{"compound": "Nb4Mn", "space_group": "I4/m", "system": "on the lattice of V4Mn", "method": "BEEF-vdW", "density of states within about 0.2 eV of the Fermi energy [states/eV per atom]": 0.631}
{"compound": "eta-AuSn4", "space_group": "Ccce", "system": "+4.5% shear strain between [100] and [010]", "method": "r2SCAN meta-GGA", "density of states within about 0.2 eV of the Fermi energy [states/eV per atom]": 0.393, "τ [GPa]": 0.452}
{"compound": "TiVCr2N4", "space_group": "Pmm2", "system": "at 3 GPa", "method": "DFT (PBEsol)", "remark": "doubtful", "density of states within about 0.2 eV of the Fermi energy [states/eV per atom]": 0.450, "spin polarization near the Fermi level [%]": -43.01, "largest local magnetic moment (spin contribution) [μ_B]": 2.141}
{"compound": "MoNi7", "space_group": "P-6m2", "system": "+1% biaxial strain in the (0001) plane, other dimensions held", "method": "DFT (PBEsol)", "density of states within about 0.2 eV of the Fermi energy [states/eV per atom]": 1.192, "E_strained − E_unstrained [meV per atom]": 3.536, "mean in-plane normal stress in the tension-positive convention [GPa]": 5.348}
{"compound": "BaNbF6", "space_group": "Fm-3m", "system": "on the lattice of SrNbF6", "method": "DFT (PBEsol)", "remark": "doubtful: the average over energy may be far from the value at the Fermi level itself, and can even change the other way", "density of states within about 0.2 eV of the Fermi energy [states/eV per atom]": 1.595}
{"compound": "RuAu7", "space_group": "Fm-3m", "method": "DFT (PBEsol)", "density of states within about 0.2 eV of the Fermi energy [states/eV per atom]": 0.861}
{"compound": "Ti2Co3Mg2", "space_group": "R3m", "method": "DFT (PBEsol)", "density of states within about 0.2 eV of the Fermi energy [states/eV per atom]": 1.082, "spin polarization near the Fermi level [%]": -21.06, "largest local magnetic moment (spin contribution) [μ_B]": 1.275}
{"compound": "TaIr7", "space_group": "Fm-3m", "method": "MS-B86bl", "density of states within about 0.2 eV of the Fermi energy [states/eV per atom]": 0.757}
{"compound": "YCoAl2", "space_group": "Cmcm", "method": "DFT (PBEsol)", "density of states within about 0.2 eV of the Fermi energy [states/eV per atom]": 0.744, "isotropic shear modulus μ (Hill approximation) [GPa]": 48.08, "Hill-averaged Young's modulus [GPa]": 123.5, "Poisson's ratio (Voigt–Reuss–Hill average)": 0.285, "aggregate compressional wave velocity VP [km s⁻¹]": 5.723, "polycrystalline transverse sound velocity [km s⁻¹]": 3.139}
{"compound": "C54 titanium digermanide", "system": "+3% uniaxial strain along [010]", "method": "r2SCAN meta-GGA", "density of states within about 0.2 eV of the Fermi energy [states/eV per atom]": 0.347, "E_strained − E_unstrained [meV per atom]": 9.001, "uniaxial stress (+ tensile, − compressive) [GPa]": 6.056}
{"compound": "UIrGa5", "space_group": "P4/mmm", "system": "+1.5% uniaxial strain along [100], other dimensions held", "method": "DFT (PBEsol)", "density of states within about 0.2 eV of the Fermi energy [states/eV per atom]": 0.600, "E_strained − E_unstrained [meV per atom]": 2.975, "uniaxial stress (+ tensile, − compressive) [GPa]": 3.566}
{"compound": "MgLa2CoO6", "space_group": "R-3", "system": "-0.8% uniaxial strain along [0001]", "method": "SOGGA11", "density of states within about 0.2 eV of the Fermi energy [states/eV per atom]": 0.591, "spin polarization near the Fermi level [%]": -99.76, "largest local magnetic moment (spin contribution) [μ_B]": 0.745, "E_strained − E_unstrained [meV per atom]": 0.661, "uniaxial stress (+ tensile, − compressive) [GPa]": -1.675}
{"compound": "ZnTa4In5", "space_group": "P4/mmm", "method": "vdW-DF3-opt2", "density of states within about 0.2 eV of the Fermi energy [states/eV per atom]": 0.559}
{"compound": "Pd3In2Sn3", "space_group": "R-3m", "system": "at 5 GPa", "method": "MS-PBEl", "density of states within about 0.2 eV of the Fermi energy [states/eV per atom]": 0.347}
{"compound": "CoCuAl3", "space_group": "I4mm", "system": "on the lattice of RuCuAl3", "method": "DFT (PBEsol)", "density of states within about 0.2 eV of the Fermi energy [states/eV per atom]": 0.540, "spin polarization near the Fermi level [%]": -26.02, "largest local magnetic moment (spin contribution) [μ_B]": 0.201}
{"compound": "FeCo2Ga3", "space_group": "P4/mmm", "method": "DFT-LDA", "density of states within about 0.2 eV of the Fermi energy [states/eV per atom]": 0.662, "largest local magnetic moment (spin contribution) [μ_B]": 0.004}
{"compound": "Hf3Zr2N4", "space_group": "C2/m", "system": "+2.4% biaxial strain in the (001) plane", "method": "DFT (PBEsol)", "density of states within about 0.2 eV of the Fermi energy [states/eV per atom]": 0.424, "E_strained − E_unstrained [meV per atom]": 18.88, "mean in-plane normal stress in the tension-positive convention [GPa]": 9.484}
{"compound": "Ir2Ni3", "space_group": "I4/mmm", "method": "WC", "density of states within about 0.2 eV of the Fermi energy [states/eV per atom]": 1.552}
{"compound": "PuOs2Si2", "space_group": "I4/mmm", "method": "rVV10+SOC", "density of states within about 0.2 eV of the Fermi energy [states/eV per atom]": 1.283, "largest local magnetic moment (spin contribution) [μ_B]": 4.467, "largest magnitude of the atomic orbital moment μL [μ_B]": 2.330}
{"compound": "PtAgF6", "space_group": "R-3", "system": "at 8 GPa", "method": "r2SCAN meta-GGA", "density of states within about 0.2 eV of the Fermi energy [states/eV per atom]": 0.936}
{"compound": "WCu2Zn", "space_group": "P4/mmm", "method": "r2SCAN-L", "density of states within about 0.2 eV of the Fermi energy [states/eV per atom]": 0.360}
{"compound": "CuOF", "space_group": "C2/m", "method": "DFT-LDA", "density of states within about 0.2 eV of the Fermi energy [states/eV per atom]": 0.871, "largest local magnetic moment (spin contribution) [μ_B]": 0.000}
{"compound": "Ca3Ag2Ga", "space_group": "P4/mmm", "system": "+2% biaxial strain in the (100) plane", "method": "DFT-LDA", "density of states within about 0.2 eV of the Fermi energy [states/eV per atom]": 0.621}
{"compound": "CrAl4", "space_group": "I4/m", "method": "r2SCAN meta-GGA", "remark": "doubtful: it relaxed to a cell whose proportions differ from the given one's by over 8%", "density of states within about 0.2 eV of the Fermi energy [states/eV per atom]": 0.450, "spin polarization near the Fermi level [%]": -23.34, "largest local magnetic moment (spin contribution) [μ_B]": 2.653}
{"compound": "NiAl", "space_group": "P213", "method": "r2SCAN meta-GGA", "density of states within about 0.2 eV of the Fermi energy [states/eV per atom]": 0.331, "stiffness matrix element C11 [GPa]": 313.6, "stiffness matrix element C12 [GPa]": 98.41, "stiffness matrix element C44 [GPa]": 83.56}
{"compound": "L21 AuAgZn2", "method": "MS2", "density of states within about 0.2 eV of the Fermi energy [states/eV per atom]": 0.238, "average vF [10⁵ m/s]": 14.31}
{"compound": "Cu4Sn2BiSb", "space_group": "F222", "method": "HSE06 hybrid DFT", "density of states within about 0.2 eV of the Fermi energy [states/eV per atom]": 0.374}
{"compound": "AgGa", "space_group": "Pm-3m", "method": "rev-vdW-DF2", "density of states within about 0.2 eV of the Fermi energy [states/eV per atom]": 0.373, "average vF [10⁵ m/s]": 11.25}
{"compound": "W2Ru5", "space_group": "R-3m", "system": "+2.4% biaxial strain in the (0001) plane", "method": "r2SCAN+SOC", "density of states within about 0.2 eV of the Fermi energy [states/eV per atom]": 1.091}
{"compound": "Pd2CdIn5", "space_group": "Amm2", "system": "at 1 GPa", "method": "r2SCAN meta-GGA", "density of states within about 0.2 eV of the Fermi energy [states/eV per atom]": 0.316}
{"compound": "V3Mo3Si2", "space_group": "R32", "system": "+1.8% shear strain between [1-100] and [0001]", "method": "r2SCAN meta-GGA", "density of states within about 0.2 eV of the Fermi energy [states/eV per atom]": 0.391, "E_strained − E_unstrained [meV per atom]": 1.988, "τ [GPa]": 2.614}
{"compound": "Pt8Ni", "space_group": "I4/mmm", "method": "DFT-LDA", "density of states within about 0.2 eV of the Fermi energy [states/eV per atom]": 1.672, "spin polarization near the Fermi level [%]": -22.63, "largest local magnetic moment (spin contribution) [μ_B]": 0.719}